Calculations on C2N4O4S3 in C2/c, no. 15 (external pressure of 3 GPa) with SCAN+rVV10 yield a hole mass (harmonic mean over directions) of 2.105 m_e.
With r2SCAN, we obtain for NbTlBa2O6 in R-3, no. 148 (uniaxial strain ∥ [0001]: +1.6%) (remark: doubtful) a hole mass (harmonic mean over directions) of 0.730 m_e.
Calculations on Al2Ga3N3P2 in Cm, no. 8 with r2SCAN yield a hole mass (harmonic mean over directions) of 0.414 m_e.
With r2SCAN+D3(BJ), we obtain for CdSbO2F in P21/m, no. 11 (uniaxial strain ∥ [010]: +2%) a hole mass (harmonic mean over directions) of 0.918 m_e, an energy relative to the unstrained cell of 2.062 meV/atom and a uniaxial stress, positive in tension of 2.156 GPa.
With r2SCAN, we obtain for Zn3SnSi2O8 in C2/m a hole mass (harmonic mean over directions) of 4.905 m_e and a median energy of the optical transitions of 8.424 eV.
Calculations on Al6NP3As2 in Pm with MS0 yield a hole mass (harmonic mean over directions) of 0.479 m_e.
With r2SCAN, we obtain for BaPbSn2O6 in Pmm2 (-3% biaxial strain in the (010) plane) a hole mass (harmonic mean over directions) of 1.377 m_e, an energy relative to the unstrained cell of 28.73 meV/atom and a mean in-plane stress, positive in tension of -11.23 GPa.
With PBEsol, we obtain for CuSrSeF in P4/nmm, no. 129 (+1.5% isotropic strain within the (001) plane) (remark: doubtful) a hole mass (harmonic mean over directions) of 0.629 m_e.
With PBEsol, we obtain for MnMgF6 in P312, no. 149 (remark: doubtful) a hole mass (harmonic mean over directions) of 5.129 m_e.
With MGGAC, we obtain for CuRbF6 in R-3m, no. 166 (in the unit cell of RbAgF6) (remark: doubtful) a hole mass (harmonic mean over directions) of 5.737 m_e.
Calculations on C2H2N6O4 in P21/c, no. 14 with LDA (remark: doubtful) yield a hole mass (harmonic mean over directions) of 7.462 m_e.
Calculations on C2H6Hg in P21/c with mTASK (remark: doubtful) yield a hole mass (harmonic mean over directions) of 2.634 m_e.
Calculations on Al3AgP2Se2 in P-4m2, no. 115 with HSE06 (remark: doubtful) yield a hole mass (harmonic mean over directions) of 0.538 m_e.
With PBEsol, we obtain for Al3GaP4S12Se4 in P1 a hole mass (harmonic mean over directions) of 0.780 m_e.
Calculations on WTiRb2N4 in I-4, no. 82 (+2% isotropic strain within the (001) plane) with PBEsol yield a hole mass (harmonic mean over directions) of 0.681 m_e, an energy relative to the unstrained cell of 3.996 meV/atom and a mean in-plane stress, positive in tension of 1.703 GPa.
Calculations on Sn5HfN8 in R-3m, no. 166 with r2SCAN (remark: doubtful) yield a hole mass (harmonic mean over directions) of 1.170 m_e.
Calculations on γ-MgH2 (uniaxial strain ∥ [010]: -0.8%) with TM yield a hole mass (harmonic mean over directions) of 1.158 m_e, an energy relative to the unstrained cell of 0.230 meV/atom and a uniaxial stress, positive in tension of -0.744 GPa.
Calculations on Sn5MgO6 in P4mm, no. 99 with r2SCAN yield a hole mass (harmonic mean over directions) of 1.325 m_e.
With r2SCAN+D3(BJ)-ATM+SOC, we obtain for C14H4Br6N4 in P-1 (remark: doubtful) a hole mass (harmonic mean over directions) of 2.250 m_e.
Calculations on open-framework Si (Si24) (+1.6% strain along the [001] axis, no transverse cell relaxation) with LDA yield a hole mass (harmonic mean over directions) of 0.292 m_e. In experiments on unstrained Si (Fd-3m), the hole mass is 0.5 m_e (single effective mass).
Calculations on delafossite InAgO2 (-3% isotropic strain within the (11-20) plane) with HSE06 (remark: doubtful) yield a hole mass (harmonic mean over directions) of 0.810 m_e.
With SCAN+rVV10, we obtain for PbGeBr4 in P2/m, no. 10 a hole mass (harmonic mean over directions) of 1.030 m_e and an energy relative to the C2 structure of 4.58 meV/atom.
Calculations on ordered ZnSe0.2Te0.8 in I-4, no. 82 with PBEsol yield a hole mass (harmonic mean over directions) of 0.190 m_e, a shear modulus (Hill average) of 24.99 GPa, a Young's modulus (Hill average) of 64.83 GPa, an elastic constant C11 of 81.21 GPa and an elastic constant C12 of 36.49 GPa.
With r2SCAN+D3(BJ), we obtain for skippenite (Bi2Se2Te) a hole mass (harmonic mean over directions) of 0.304 m_e.
With r2SCAN, we obtain for Al2GaAs3 in P3m1, no. 156 (+1.2% isotropic strain within the (0001) plane) a hole mass (harmonic mean over directions) of 0.242 m_e, an energy relative to the unstrained cell of 3.403 meV/atom and a mean in-plane stress, positive in tension of 1.987 GPa.
Calculations on Ca4AsS2Cl in I4/mmm, no. 139 with r2SCAN yield a hole mass (harmonic mean over directions) of 0.563 m_e, a shear modulus (Hill average) of 35.83 GPa, a Young's modulus (Hill average) of 87.12 GPa, an elastic constant C11 of 123.0 GPa and an elastic constant C12 of 20.50 GPa.
Calculations on CsBr in Pm-3m, no. 221 (in the unit cell of TlBr) with WC yield a hole mass (harmonic mean over directions) of 0.813 m_e.
With HSE06+D3(BJ), we obtain for Ca2CrO3I in P4/nmm (on the lattice of Ca2CrO3Br) (remark: doubtful) a hole mass (harmonic mean over directions) of 3.008 m_e.
Calculations on SnS2 in Fd-3m, no. 227 (applied [001]–[110] shear of +2.4%) with r2SCAN yield a hole mass (harmonic mean over directions) of 0.855 m_e, an energy relative to the unstrained cell of 1.646 meV/atom and a shear stress of 0.930 GPa.
With r2SCAN, we obtain for HgWO4 in Cmcm a hole mass (harmonic mean over directions) of 1.596 m_e.
With PBEsol, we obtain for Mg5Hg3S7Se in P3m1, no. 156 a hole mass (harmonic mean over directions) of 0.346 m_e.
Calculations on ZnAl4As4S in R3m (-1.2% biaxial strain in the (0001) plane) with MS2 yield a hole mass (harmonic mean over directions) of 0.364 m_e.